{"formula": "clean Al(111) surface", "case": "surface Al atom (bonded to 7 Al, and to O of the adsorbate; 0.3 Å above the adsorbate-free surface's top heavy atom) beside intact adsorbed MoO2Cl2, coverage 0.91 per nm²", "xc": "PBEsol ΔSCF on r2SCAN+rVV10 geometries", "remark": "its lab check passed, but had no case like this; partly dissociated, with a bond stretched by over 18%; at best metastable, as a reacted form is lower", "Al 2p3/2 core-electron binding energy (CEBE) from EF on a scale anchored to one measured line [eV]": 72.77, "Al 2p3/2 binding energy shift relative to the substrate peak [eV]": 0.12}
{"formula": "oxygen vacancy in an O-excess (5.6 nm⁻²) stack of monoclinic HfO2(010) between Mo(110) electrodes", "case": "7.3 Å from the electrode's outer plane at interface 1, in the monoclinic HfO2, at a site bonded to 3 Hf, 9.4×10¹³ per cm²", "xc": "HSE", "remark": "one site in one model; another charge is nearly as low", "equilibrium defect charge state at the electrode's Fermi level [e]": 1, "ΔN_Bader of the electrode due to the defect (positive for electrons gained)": 0.39, "shortest Hf···Hf distance across the vacancy site [Å]": 3.43}
{"formula": "a free-standing (110) film of 10 cation layers cut from rock salt (Fm-3m) MgO", "case": "2×2 cell, with 2 HF taken up on each face per 50 Å² cell", "xc": "r2SCAN+rVV10", "remark": "not checked against measurements", "mean Bader charge of the cations in cation layer 1, counted inward from the surface and averaged over the two faces [e]": 1.68, "mean Bader charge of the cations in cation layer 2, counted inward from the surface and averaged over the two faces [e]": 1.67, "mean Bader charge of the cations in cation layer 3, counted inward from the surface and averaged over the two faces [e]": 1.67, "mean Bader charge of the cations in cation layer 4, counted inward from the surface and averaged over the two faces [e]": 1.67, "mean Bader charge of the cations in cation layer 5, counted inward from the surface and averaged over the two faces [e]": 1.67}
{"formula": "Rh_5 cluster supported on bare rutile TiO2(110)", "case": "lowest heaped or upright form", "xc": "r2SCAN+rVV10", "remark": "the program warned about an electronic state; depends on the slab's thickness", "d_min(Rh-Rh) in the cluster [Å]": 2.37, "d_min(O_surf) [Å]": 2.07, "overall charge state of the cluster from Bader charge analysis [e]": 0.80, "Hirshfeld-partitioned net spin moment on the supported cluster [μB]": 3.1, "cluster–support adhesion energy, E_adh (gas-phase cluster fixed in the adsorbed geometry as reference, positive for binding) [eV]": 6.32}